First-principles data

A neutral Al atom on Si's site in clean Si(001)-2×1 at an in-plane strain of +3.0% (2.51 nm² supercell) was studied in r2SCAN+rVV10 (remark: a bare dimer is flat rather than buckled in some state; a structure isn't fully relaxed; includes a rearrangement of the surface; on this stretched face a flat dimer may be lower; the reference has a trapped carrier, so it depends on that one's depth), where its mean Al–host bond length at a layer-3 site under a dimer row equals 2.62 Å. Within PBEsol on HSE06 geometries, Ag_Zn-V_Zn in zinc oxide (charge -2, spin 1/2, about Cs symmetry, nucleus: Ag with 4 O at 1.97 to 2.39 Å, part of the defect and with the most spin) is found to have a local spin population from Voronoi analysis of 0.338 electrons. Within binary-encounter-Bethe (BEB) theory on G0W0 levels//ωB97X-D3(BJ), gaseous HfF4(CO) (name: carbonyltetrafluorohafnium) (remark: not checked against measurements) is found to have an electron-impact total ionization cross section (TICS) at 200 eV of 9.95 Å², an electron-impact total ionization cross section (TICS) at 500 eV of 6.55 Å² and an electron-impact total ionization cross section (TICS) at 1000 eV of 4.16 Å². Within r2SCAN meta-GGA, the point defect V_Ge in α-quartz germanium dioxide in P3_121 (net spin moment: 0 μB for charge -2, 1 μB for charge -3, metastable defect configuration for charge -2) (remark: one charge is never the lowest (negative U); an unsure charge correction) is found to have a configuration-coordinate difference ΔQ between the q = -2 and q = -3 equilibrium geometries of 19.51 amu^½ Å and a peak atomic displacement for the -2/-3 charge-state pair of 1.62 Å.